Simulation summary

According to PBE0-D3(BJ), the gas-phase reaction SnH2(AsH3) → SnH2 + AsH3 has a r(Sn-As), leaving ligand, reactant geometry of 2.784 angstrom, a total Wiberg-Mayer bond index to the leaving ligand of 0.61, an inverse compliance constant of the breaking bond of 55 N/m, an atoms-in-molecules (AIM) charge on the leaving ligand in the reactant of 0.12 e and a D_e (frozen fragment geometries) of 74 kJ mol⁻¹.